Computed values

## gaseous SeCl(NiPr2), name: chloro(diisopropylamido)selenium
G0W0@ωB97X-D3(BJ)//ωB97X-D3(BJ) results
remark: not checked against measurements
binding energy of occupied level 21 (counted from the highest, with levels of like energy grouped): 28.7 eV